First-principles data

1. a-InGaZnO4 (cooling rate 3 K/ps), O atom (bonded to 2 In, 1 Ga and 1 Zn; 3.91 Å from the defect) at interstitial H (charge -1; as H on metal; nearest metals Zn at 1.6 Å, Ga at 2.0 Å, Zn at 2.2 Å, Zn at 2.8 Å and Ga at 2.9 Å): LAK on r²SCAN geometries (remark: such values missed their lab check; a learned potential made the glass; usually not the lowest form at this charge) oxygen-17 quadrupolar coupling C_Q 2.57 MHz